First-principles data

GGA-PBEsol run on FeCoB2 (#31), +1.5% uniaxial strain parallel to [010] finished: net moment = 0.28 μB per atom
GGA-PBEsol run on Co2Cu3Al3 (P-6m2) finished: net moment = 0.00 μB per atom